Crystal	Symmetry	Case	Theory	Remark	Result
FeIr2	Immm	(110) surface	r²SCAN	on (110), O next to Fe, H to Ir	E_a(H2O* dissociation, r2SCAN) 0.86 eV; r2SCAN activation energy for H2O dissociation from the gas phase 0.31 eV; final-state energy for H2O dissociation onto adjacent sites (r2SCAN) -0.29 eV; transition-state energy E_TS for dissociative adsorption of H2O (r²SCAN) 0.305 eV
Ir4CuB3	No. 47	(001) surface	r²SCAN	on the Ir side of (001), next to Ir	E_a(H2O* dissociation, r2SCAN) 0.70 eV; r2SCAN activation energy for H2O dissociation from the gas phase 0.16 eV; final-state energy for H2O dissociation onto adjacent sites (r2SCAN) -0.52 eV; transition-state energy E_TS for dissociative adsorption of H2O (r²SCAN) 0.165 eV
B19 TiPd	-	(001) surface	r²SCAN	on (001), O next to Ti, H to Pd	E_a(H2O* dissociation, r2SCAN) 0.30 eV; transition-state energy E_TS for dissociative adsorption of H2O (r²SCAN) -0.352 eV
orthorhombic PdGe	-	(011) surface	r²SCAN	on (011), O next to Ge, H to Pd	E_a(H2O* dissociation, r2SCAN) 0.95 eV; r2SCAN activation energy for H2O dissociation from the gas phase 0.68 eV; final-state energy for H2O dissociation onto adjacent sites (r2SCAN) -0.08 eV; transition-state energy E_TS for dissociative adsorption of H2O (r²SCAN) 0.684 eV
alpha-BaZn2As2	Pnma	(001) surface	r²SCAN	on (001), O next to Ba, H to As and Ba	E_a(H2O* dissociation, r2SCAN) 0.20 eV; transition-state energy E_TS for dissociative adsorption of H2O (r²SCAN) -0.62 eV
Zr2InN MAX phase	-	(0001) surface	r²SCAN	on the Zr side of (0001), nearest to Zr	E_a(H2O* dissociation, r2SCAN) 0.07 eV; transition-state energy E_TS for dissociative adsorption of H2O (r²SCAN) -0.726 eV
Sr2NiRh3	R-3m	(0001) surface	r²SCAN	on (0001), O next to Sr, H to Rh and Sr	E_a(H2O* dissociation, r2SCAN) 0.16 eV; transition-state energy E_TS for dissociative adsorption of H2O (r²SCAN) -0.755 eV
Ca2Au3Ga5	No. 72	(101) surface	r²SCAN	on (101), O next to Ca, H to Au	E_a(H2O* dissociation, r2SCAN) 1.01 eV; r2SCAN activation energy for H2O dissociation from the gas phase 0.22 eV; transition-state energy E_TS for dissociative adsorption of H2O (r²SCAN) 0.217 eV
GeTa3Te6	No. 62	(010) surface	r²SCAN	on (010), O next to Te, H to Ta and Te	E_a(H2O* dissociation, r2SCAN) 2.78 eV; r2SCAN activation energy for H2O dissociation from the gas phase 2.68 eV; transition-state energy E_TS for dissociative adsorption of H2O (r²SCAN) 2.68 eV
MgZr2	No. 166	(0001) surface	r²SCAN	on the Zr side of (0001), next to Zr	E_a(H2O* dissociation, r2SCAN) 0.14 eV; final-state energy for H2O dissociation onto adjacent sites (r2SCAN) -3.93 eV; transition-state energy E_TS for dissociative adsorption of H2O (r²SCAN) -0.676 eV
VMnB3	Cmcm	(010) surface	r²SCAN	on (010), O next to Mn, H to B and Mn	E_a(H2O* dissociation, r2SCAN) 0.86 eV; r2SCAN activation energy for H2O dissociation from the gas phase 0.40 eV; transition-state energy E_TS for dissociative adsorption of H2O (r²SCAN) 0.4 eV
Hf5CN4	No. 166	(10-110) surface	r²SCAN	on (1 0 −1 10), O next to Hf, H to C and Hf	E_a(H2O* dissociation, r2SCAN) 0.21 eV; transition-state energy E_TS for dissociative adsorption of H2O (r²SCAN) -0.568 eV
Ti4SnSb	No. 187	(11-20) surface	r²SCAN	on (11−20), O next to Ti, H to Sn and Ti	E_a(H2O* dissociation, r2SCAN) 0.27 eV; transition-state energy E_TS for dissociative adsorption of H2O (r²SCAN) -0.511 eV
Hf4C3	No. 166	(0001) surface	r²SCAN	on (0001), next to Hf	E_a(H2O* dissociation, r2SCAN) 0.17 eV; final-state energy for H2O dissociation onto adjacent sites (r2SCAN) -4.66 eV; transition-state energy E_TS for dissociative adsorption of H2O (r²SCAN) -0.665 eV
Ag5Ga2	C2/c	(010) surface	r²SCAN	on (010), next to Ga	E_a(H2O* dissociation, r2SCAN) 1.11 eV; r2SCAN activation energy for H2O dissociation from the gas phase 0.79 eV; final-state energy for H2O dissociation onto adjacent sites (r2SCAN) 0.27 eV; transition-state energy E_TS for dissociative adsorption of H2O (r²SCAN) 0.791 eV
LaGe2	Cmmm	(111) surface	r²SCAN	on the first side of (111), O next to La, H to Ge and La	E_a(H2O* dissociation, r2SCAN) 0.59 eV; final-state energy for H2O dissociation onto adjacent sites (r2SCAN) -0.83 eV; transition-state energy E_TS for dissociative adsorption of H2O (r²SCAN) -0.342 eV